Simulation summary

When Sb2 Si1 Ti6 (P-62m) is calculated with r2SCAN meta-GGA, the mean Bader charge (Ti) is 1.03 e, the mean Bader charge (Si) is -2.45 e and the mean Bader charge (Sb) is -1.87 e. When Ag1 Cl6 Cr1 Li2 (R3) is calculated with r²SCAN+U, the mean Bader charge (Li) is 0.92 e, the mean Bader charge (Ag) is 0.65 e, the mean Bader charge (Cr) is 1.66 e and the mean Bader charge (Cl) is -0.69 e. When Cl6 Cs1 Li1 Zn2 (C2/c) is calculated with r²SCAN+rVV10, the mean Bader charge (Cs) is 0.87 e, the mean Bader charge (Li) is 0.90 e, the mean Bader charge (Zn) is 1.19 e and the mean Bader charge (Cl) is -0.69 e. We ran r2SCAN meta-GGA on Am1 Fr1 N3 O11 (R-3c) and found that its mean Bader charge (Fr) is 0.96 e, its mean Bader charge (Am) is 2.59 e, its mean Bader charge (N) is 0.89 e and its mean Bader charge (O) is -0.56 e. We ran r²SCAN+U on Ag2 Bi1 Cu1 F8 (P-1) and found that its mean Bader charge (Ag) is 1.07 e, its mean Bader charge (Bi) is 2.29 e, its mean Bader charge (Cu) is 1.41 e and its mean Bader charge (F) is -0.73 e. When K1 O8 V3 (P21/m) is calculated with r2SCAN meta-GGA, the mean Bader charge (K) is 0.91 e, the mean Bader charge (V) is 2.29 e and the mean Bader charge (O) is -0.97 e. We ran r2SCAN meta-GGA on YMnFeB2 (I-4m2) and found that its mean Bader charge (Y) is 1.77 e, its mean Bader charge (Mn) is 0.39 e, its mean Bader charge (Fe) is 0.09 e and its mean Bader charge (B) is -1.13 e. When Au4 Mn2 Pd3 (C2/m) is calculated with r2SCAN meta-GGA, the mean Bader charge (Mn) is 1.05 e, the mean Bader charge (Pd) is -0.20 e and the mean Bader charge (Au) is -0.38 e. We ran r2SCAN meta-GGA on Cr1 Nb2 Pt9 (P4/mmm) and found that its mean Bader charge (Nb) is 1.73 e, its mean Bader charge (Cr) is 1.09 e and its mean Bader charge (Pt) is -0.51 e. We ran r2SCAN meta-GGA on tetragonal Fe3B (I-4) and found that its mean Bader charge (Fe) is 0.28 e and its mean Bader charge (B) is -0.84 e. We ran r2SCAN meta-GGA on Ca2 Pt4 Si3 Sn1 (P-4m2) and found that its mean Bader charge (Ca) is 1.45 e, its mean Bader charge (Pt) is -1.48 e, its mean Bader charge (Sn) is 0.69 e and its mean Bader charge (Si) is 0.78 e. We ran r2SCAN meta-GGA on Ge1 Rh3 Ti2 (Cmmm) and found that its mean Bader charge (Ti) is 1.50 e, its mean Bader charge (Rh) is -1.00 e and its mean Bader charge (Ge) is -0.01 e. We ran r²SCAN+rVV10 on NaGeBr3 (R3c) and found that its mean Bader charge (Na) is 0.88 e, its mean Bader charge (Ge) is 1.00 e and its mean Bader charge (Br) is -0.63 e. When Ca2 Ga1 Pd1 (P21/m) is calculated with r2SCAN meta-GGA, the mean Bader charge (Ca) is 1.34 e, the mean Bader charge (Pd) is -1.65 e and the mean Bader charge (Ga) is -1.03 e. When C13H8ClNO3 (P-1) is calculated with r²SCAN+rVV10, the mean Bader charge (C) is 0.11 e, the mean Bader charge (H) is 0.07 e, the mean Bader charge (O) is -0.70 e, the mean Bader charge (N) is 0.36 e and the mean Bader charge (Cl) is -0.22 e. We ran r2SCAN meta-GGA on Y2Pt4ZnSi3 (P-4m2) and found that its mean Bader charge (Y) is 1.84 e, its mean Bader charge (Pt) is -1.67 e, its mean Bader charge (Zn) is 0.37 e and its mean Bader charge (Si) is 0.87 e.